First-principles data

- bare bixbyite In2O3(111), surface In atom (bonded to 5 O, and to O of the adsorbate; 0.9 Å below the adsorbate-free surface's top heavy atom) beside intact adsorbed iPrOH, coverage 0.56 per nm²: r²SCAN ΔSCF on r²SCAN+rVV10 geometries (remark: its calibration, in a metal, may not carry over) In 3d5/2 BE (vs. E_vac of the adsorbate-free surface, one-point calibration to experiment) 449.31 eV